| Crystal | Symmetry | Theory | G-modulus [GPa] | Tensile modulus [GPa] |
|---|---|---|---|---|
| Zn2InAsTe2 | Pmn2_1 | r2SCAN+rVV10 | 26 | 67 |